Calculated properties

- reactant complex of the gas-phase abstraction Pt(MeCp)(CH3)3 + Cl → Pt(MeCp)(CH2)(CH3)2 + HCl, multiplicity = 2: ωB97X-D3(BJ) C–H distance (bond broken in the reaction) 1.10 Å, Mayer bond order of the C–H bond broken in the reaction 0.95, r_Cl–H (bond formed during the reaction) 2.91 Å, Mayer bond order of the Cl–H bond formed in the reaction 0.00
- gaseous CH3I: PBE0-D3(BJ) bond length d(C–H) 1.08 Å, bond length d(C–I) 2.13 Å
- saddle point for the gas-phase AlH(CH₃)₂ + H → AlH(CH₂)(CH₃) + H₂ abstraction reaction, doublet PES: ωB97X-D3(BJ) d(C–H) of the breaking bond 1.33 Å, Mayer bond order of the scissile carbon–hydrogen bond 0.49, H–H bond-forming distance 0.97 Å, Mayer bond order (MBO) of the H–H bond being formed 0.46
- gas-phase abstraction Ru(EtCp)2 + OH → Ru(cyclo[C(CH2CH2)CHCHCHCH])(EtCp) + H2O: ωB97X-D3(BJ) bond length r(C–H) (reactant 1, reacting bond) 1.10 Å, Mayer bond order of the reacting C-H bond in the first reactant 0.97, Hirshfeld charge of Ru in the first reactant 0.30 e, Hirshfeld (stockholder) charge on the carbon atom at the site of reaction in the first reactant -0.12 e
- transition state of the gas-phase abstraction Ru(PhEt)(chd) + OH → Ru(cyclo[C(CH2CH2)CHCHCHCHCH])(chd) + H2O, doublet path; PhEt: ethylbenzene, chd: 1,3-cyclohexadiene: ωB97X-D3(BJ) d(C–H) of the breaking bond 1.22 Å, Mayer bond order of the scissile carbon–hydrogen bond 0.68, r(O–H) for the bond being formed 1.31 Å, Mayer bond order of the incipient O···H bond 0.39
- reactant complex of the gas-phase abstraction Ir(MeCp)(cod) + OH → Ir(cyclo[CH2CH2CHCHCH2CHCHCH])(MeCp) + H2O, doublet; cod: 1,5-cyclooctadiene: ωB97X-D3(BJ) C–H distance (bond broken in the reaction) 1.10 Å, Mayer bond order of the C–H bond broken in the reaction 0.94, r_O–H (bond formed during the reaction) 2.99 Å, Mayer bond order of the O–H bond formed in the reaction 0.00
- reactant complex of the gas-phase abstraction Co(acac)2 + H → Co(CH3C(O)CHC(CH2)O)(acac) + H2, quintet; acac: acetylacetonate: ωB97X-D3(BJ) C–H distance (bond broken in the reaction) 1.10 Å, Mayer bond order of the C–H bond broken in the reaction 0.96, interatomic distance for the H-H bond made in the reaction 3.69 Å, Mayer bond index for the H-H bond formed by the reaction 0.00
- the reactant complex of the gas-phase abstraction Ru(PhEt)(chd) + CH3 → Ru(cyclo[CH2CHCHCHCHCH])(PhEt) + CH4, doublet; PhEt: ethylbenzene, chd: 1,3-cyclohexadiene: ωB97X-D3(BJ) C–H distance (bond broken in the reaction) 1.10 Å, Mayer bond order of the C–H bond broken in the reaction 0.94, r_C–H (bond formed during the reaction) 3.16 Å, Mayer bond order of the C–H bond formed in the reaction 0.00
- reactant complex of the gas-phase abstraction Ir(acac)(CO)2 + Cl → Ir(CH3C(O)CHC(CH2)O)(CO)2 + HCl, doublet; acac: acetylacetonate: ωB97X-D3(BJ) C–H distance (bond broken in the reaction) 1.10 Å, Mayer bond order of the C–H bond broken in the reaction 0.95, r_Cl–H (bond formed during the reaction) 4.46 Å, Mayer bond order of the Cl–H bond formed in the reaction 0.00
- gaseous CH2F2, name: difluoromethane: ωB97X-D3(BJ) C–H distance (center to ligand) 1.093 Å, C–F distance (center to ligand) 1.360 Å, angle F-C-F 109 °, bond angle ∠(F–C–H) 109 °, angle H-C-H 113 °
- gaseous CH3Cl, name: chloromethane: ωB97X-D3(BJ) C–H distance (center to ligand) 1.088 Å, C-Cl internuclear distance 1.777 Å, bond angle ∠(Cl–C–H) 109 °, angle H-C-H 110 °
- the transition state of the gas-phase abstraction Ir(EtCp)(cod) + H → Ir(cyclo[C(CH2CH2)CHCHCHCH])(cod) + H2, doublet path; cod: 1,5-cyclooctadiene: ωB97X-D3(BJ) d(C–H) of the breaking bond 1.39 Å, Mayer bond order of the scissile carbon–hydrogen bond 0.44, H–H bond-forming distance 0.93 Å, Mayer bond order (MBO) of the H–H bond being formed 0.55